Cd3HgO4 (space group Pmn21) was studied in r2SCAN+D3(BJ)-ATM, where its heat of formation equals -0.95 eV per atom.
Cd8Te3Se4S (space group Cm) was studied in r2SCAN meta-GGA, where its heat of formation equals -0.67 eV per atom.
Within rev-vdW-DF2, TaMo2Se3S3 (space group Cm) is found to have a heat of formation of -0.90 eV per atom.
Zr2N2S (space group P-3m1) was studied in TPSS (remark: doubtful: it includes the strain energy of another functional's geometry), where its heat of formation equals -1.78 eV per atom.